The band of the Ru-C stretch of CH bonded to two C and Ru (one mode per cell) at the reacting site before the step O-Ru(C5H5)* + HCOOH → O-Ru(O2CH)* + CpH (earlier: RuCp2 binds at O-H and loses Cp as CpH) on α-cristobalite SiO2(101) with 4.9 single silanols per nm² (1.6 nm² cell) was studied in r2SCAN+rVV10 (remark: such values missed their lab check in r2SCAN+rVV10; less sure, as it couples to atoms that were held), where its band position (harmonic approximation) equals 457 1/cm and its harmonic frequency of the deuterated isotopologue (D replacing H) equals 432 1/cm.